First-principles data

r2SCAN ΔSCF on r2SCAN+rVV10 geometries run on bare Ir(111) surface, N atom (bonded to 2 C and Si; one of 2 alike) of intact adsorbed SiH2(NEt2)2, adsorbed at a surface density of 0.63 × 10¹⁴ per cm² (remark: its lab check passed, but had no case like this; at best metastable, as a reacted form is lower) finished: core-level N 1s binding energy (from the Fermi level, calibrated to one measured line) = 397.98 eV